First-principles data

We ran r²SCAN on BaPbSi2O6 in #4 and found that its static permittivity is 9.7.
When the (10-11) surface of Ti4SiC2 in P63/mmc is calculated with r²SCAN, the surface energy is 2.16 J/m².
When Sc8As4S3 in #12 is calculated with r²SCAN, the phonon-limited resistivity at 300 K along the best direction in r2SCAN is 42.42 μΩ cm.
When SrCaGa4O8 in #4 is calculated with r²SCAN, the energy of formation is -2.44 eV per atom.
When G-phase Mg6Ni16Ge7 is calculated with r²SCAN, the resistivity at 300 K of a square wire 8 nm wide in r2SCAN, with any correction for spin-orbit coupling is 86.2 μΩ cm, the Drude lifetime of the electrons at 300 K in r2SCAN, with any correction for spin-orbit coupling is 13.2 fs, the phonon-limited resistivity at 77 K by Ziman's formula in r2SCAN, with any correction for spin-orbit coupling is 8.93 μΩ cm, the plasma energy in r2SCAN, with any correction for spin-orbit coupling is 2.42 eV, the rise of the phonon-limited resistivity with temperature at 300 K is 0.368 % per K and the ratio of the highest to the lowest resistivity by direction in r2SCAN, with any correction for spin-orbit coupling is 1.00.
We ran HSE06 on AgCuZnSnTe4 in I-4 and found that its computed band gap is 0.63 eV.
When Fe5(PO4)4 in #2 is calculated with r2SCAN+U, the lowest optical vibration is 81 cm⁻¹.
When BaPtZn3 in #74 is calculated with r²SCAN, the shear modulus is 23 GPa and the Young's modulus is 62 GPa.
We ran HSE06 on CdSb2O6 in #162 and found that its static permittivity is 10.3.
We ran Boltzmann equation in PET-MAD, on a structure that the potential relaxed and DFT didn't on SrGa2As2O7 in Pnma (temperature: 300) and found that its share of the lattice thermal conductivity that is tunnelling between modes at 300 K by the Boltzmann equation in a learned potential is 24.68 %, its share of the heat-carrying phonons' scattering that is by four-phonon collisions at 300 K by the Boltzmann equation in a learned potential is 10.8 %, its free path beyond which half of the heat is carried at 300 K by the Boltzmann equation in a learned potential is 6.1 nm, its lattice thermal conductivity along a at 300 K by the Boltzmann equation in a learned potential is 1.48 W/(m K), its lattice thermal conductivity along b at 300 K by the Boltzmann equation in a learned potential is 1.22 W/(m K) and its lattice thermal conductivity along c at 300 K by the Boltzmann equation in a learned potential is 1.32 W/(m K).
We ran r²SCAN on the (10-11) surface of DyFe4Be in P6/mmm and found that its work function is 3.90 eV.
We ran HSE06 on NaBaY(BO3)2 in #148 and found that its computed band gap is 5.63 eV.
We ran r2SCAN+rVV10 on the (1 0 0) surface of Tl5Nb2S4Br9 in #71 and found that its surface energy is 0.20 J/m².
When CdBeTe2 in #122 is calculated with r²SCAN, the lattice thermal conductivity along a at 300 K by the Boltzmann equation in r2SCAN is 6.77 W/(m K), the lattice thermal conductivity along b at 300 K by the Boltzmann equation in r2SCAN is 6.77 W/(m K), the lattice thermal conductivity along c at 300 K by the Boltzmann equation in r2SCAN is 5.84 W/(m K), the free path beyond which half of the heat is carried at 300 K by the Boltzmann equation in r2SCAN is 154.1 nm, the mean lattice thermal conductivity with one isotope of each element at 300 K by the Boltzmann equation in r2SCAN is 6.64 W/(m K) and the share of the heat-carrying phonons' scattering that is by four-phonon collisions at 300 K by the Boltzmann equation in r2SCAN is 11.8 %.
We ran r²SCAN on Gd2O2Te in #139 and found that its largest atomic moment is 6.85 μB, its magnetisation is 0.00 T and its lead of parallel spins over the best other order is -5 meV per magnetic atom.
We ran r²SCAN on the (10-10) surface of Gd3Ni7B2 in #194 and found that its work function is 3.31 eV.